DFT results

When reacted Si2H6 (split into 2 × SiH2 (on O and Ru) and 2 × H (on Ru)) on Ru(0001), with a quarter layer of O in hcp hollows (2×2) (coverage 0.99 per nm²) is calculated with r2SCAN on r2SCAN+rVV10 geometries (remark: other products may be lower), the electron work function (EWF) with adsorbate is 4.87 eV.